Calculated properties

compound  space group  system  theory  remark  result
trigonal lithium hexafluorozirconate (Li2ZrF6)  #162  -  DFT (r2SCAN)  doubtful  hole conductivity effective mass (directional harmonic mean) 2.245 m_0
tetragonal ordered InP0.5Sb0.5  #115  P-4m2 ordering, 50% unlike pairs  DFT-PBE  -  volume 31.1 Å³ per atom